{"formula": "reaction Co(cyclo[CCHCHCHCH])* → Co* + cyclo[CCHCHCHCH]* on Co/Si-terminated CoSi2(110)", "xc": "r²SCAN+rVV10//rev-vdW-DF2", "remark": "this method puts whole depositions too far uphill", "reaction energy (each species adsorbed separately) [eV]": -0.32}
{"formula": "amorphous In2O3", "case": "reaction In-O + NH3 → In-NH2 + H-O of one molecule with one In-O bond, at one 2.15 Å bond picked for a low product, with the attacked In bonded to 6 O, and the leaving O to 4 In at angles of 95°, 103° and 124° to the bond", "xc": "r²SCAN on r²SCAN+rVV10 geometries", "remark": "the same calculation in r2SCAN+rVV10 missed its lab check on reaction energies; a learned potential made the glass; other bonds change too; the search is unsure in glasses with a metal", "reaction energy (from the free gas and the empty glass, negative if favourable) [eV]": 0.42}
{"formula": "(2×1) Si(100) with H on every dimer atom, one each", "case": "etch step (*Si)2SiI2 + I(g) → (*Si)SiI3 + *Si• (I• breaking the Si-Si back bond; once the site has reacted with 1 HI), 1.18 nm² cell", "xc": "r²SCAN+rVV10", "remark": "not checked against measurements; its electronic state is in doubt; without the halogen atom's spin-orbit coupling", "reaction energy (from the separated reactants to the product) [eV]": -0.79}
{"formula": "low-cristobalite SiO2(101) carrying 4.9 single (Q³) SiOH groups per 100 Å²", "case": "reaction O-SiH2(NHtBu)* + OH → O-SiH(NHtBu)* + H2O (hydrogen abstraction by a radical; following O-H* + SiH2(NHtBu)2 → O-SiH2(NHtBu)* + tBuNH2; the grafted Si is bonded to one O of the surface), 1.63 nm² cell", "xc": "HSE06-D3(BJ)//r²SCAN+rVV10", "remark": "not checked against measurements", "reaction energy (from the separated reactants to the separated products) [eV]": -1.28, "reaction energy (from the separated reactants to the adsorbed products, before desorption) [eV]": -1.43, "desorption energy of the gaseous product [eV]": 0.16}
{"formula": "the reaction Mo(NH2)(PF3)2* → Mo(PF3)2* + NH2* on Mo/N-terminated β-Mo2N(001)", "xc": "RPBE//rev-vdW-DF2", "remark": "this method puts whole depositions too far uphill", "reaction energy (each species adsorbed separately) [eV]": 0.40}
{"formula": "silicon-rich hydrogenated amorphous silicon nitride (SiN:H) with 13% H (modelled as Si52N56H16)", "case": "reaction Si-H + NH3 → Si-NH2 + H2 of one molecule with one Si-H bond, lowest found in a search over such bonds", "xc": "PBE0-D3(BJ) on r²SCAN+rVV10 geometries", "remark": "the same calculation in r2SCAN+rVV10 missed its lab check on reaction energies; the glass is a bond-switching model", "reaction energy (from the free gas and the empty glass, with the by-product removed to the gas, negative if favourable) [eV]": -0.79}
{"formula": "(100)-oriented Si0.5Ge0.5 with a 2×1 surface whose dimer atoms each carry one H", "case": "etch step (*Ge)(*Si)Si(OH)2 + H2O(g) + H2O(g) → (*Ge)Si(OH)3 + *SiH + H2O(g) (H2O breaking the Si-Si back bond, with a second H2O as the proton's relay; once the site has reacted with 1 H2O), at the Si that starts bonded to O at 1.64, O at 1.65, Si at 2.36 and Ge at 2.41 Å, whose 2.36 Å bond breaks, 1.22 nm² cell", "xc": "RPBE//r²SCAN+rVV10", "remark": "not checked against measurements; one random arrangement of the alloy; other bonds change too", "reaction energy (from the separated reactants to the separated products) [eV]": -0.33, "reaction energy (from the separated reactants to the adsorbed products, before desorption) [eV]": -1.49, "desorption energy of the gaseous product [eV]": 1.16}
{"formula": "the reaction cyclo[C(CH2CO)CHCHCHCH]* → cyclo[C(CH2)CHCHCHCH]* + CO* on Ir(100)", "xc": "optB88-vdW//rev-vdW-DF2", "remark": "not checked against measurements", "reaction energy (each species adsorbed separately) [eV]": -1.05}
{"formula": "CH3I(ads) → CH3(ads) + I(ads) on Al/Cu-terminated η2-CuAl(001) in the b < c < a axis setting", "xc": "RPBE//rev-vdW-DF2", "remark": "not checked against measurements", "reaction energy (each species adsorbed separately) [eV]": -1.91}
{"formula": "SiH2Cl2* → SiHCl2* + H* on CsCl-type RuSi(110), Ru/Si termination, 3.1 PF3 per nm² precoverage", "case": "0.97 nm² cell", "xc": "rev-vdW-DF2", "remark": "not checked against measurements; it may split as it lands", "reaction energy (each species adsorbed separately) [eV]": -0.22}
{"formula": "InN(0001) surface with spectator H adatoms away from the reaction site", "case": "reaction CH3* + H* → CH2* + H2(g) (elimination from an adsorbed fragment; the group's H leaves with the other site's H) at two neighbouring top atoms (In-CH3 and In-H), H on three top atoms in four, 1.30 nm² cell", "xc": "r²SCAN+rVV10", "remark": "not checked against measurements", "reaction energy (to the separated products) [eV]": 1.58, "reaction energy (to the separated products, at the best site found) [eV]": 1.53, "reaction energy (to the adsorbed products, before desorption) [eV]": 1.45, "desorption energy of the gaseous product [eV]": 0.13}
{"formula": "reaction Hf(CH3)(NH2)Cp2* + H* → Hf(NH2)Cp2* + CH4* on Hf/N-terminated HfN(100)", "xc": "RPBE//rev-vdW-DF2", "remark": "this method puts whole depositions too far uphill", "reaction energy (each species adsorbed separately) [eV]": -0.07}
{"formula": "the reaction Al(CH3CH(CH2)CH3)2(acac)* → Al(CH3CH(CH2)CH3)2* + acac* on Al/Ru-terminated RuAl(110)", "case": "acac: acetylacetonate", "xc": "RPBE//rev-vdW-DF2", "remark": "this method puts whole depositions too far uphill", "reaction energy (each species adsorbed separately) [eV]": 0.09}
{"formula": "CH3F* dissociation to CH3* + F* at the (100) surface of rhodium", "xc": "optB88-vdW//rev-vdW-DF2", "remark": "not checked against measurements", "reaction energy (each species adsorbed separately) [eV]": -0.71}
{"formula": "amorphous ZrO2 network", "case": "reaction Zr-O + HBr → Zr-Br + H-O of one molecule with one Zr-O bond, at one 2.38 Å bond picked as typical, with the attacked Zr bonded to 6 O, and the leaving O to 4 Zr at angles of 86°, 92° and 92° to the bond", "xc": "r²SCAN+rVV10", "remark": "this method missed its lab check on reaction energies; a learned potential made the glass; other bonds change too; the search is unsure in glasses with a metal; the molecule falls apart with no barrier", "reaction energy (from the free gas and the empty glass, negative if favourable) [eV]": 1.85}
{"formula": "amorphous GeS2 network", "case": "reaction S-S + NH3 → S-NH2 + H-S of one molecule with one S-S bond, lowest found in a search over such bonds", "xc": "r²SCAN+rVV10", "remark": "this method missed its lab check on reaction energies; a learned potential made the glass", "reaction energy (from the free gas and the empty glass, negative if favourable) [eV]": -0.44}